1. ScAlAs2S8 in P-4, no. 81: WC (remark: doubtful: it includes the strain energy of another functional's geometry) mixing enthalpy with respect to I-4 ScAsS4 and I-4 AlAsS4 9.539 meV atom⁻¹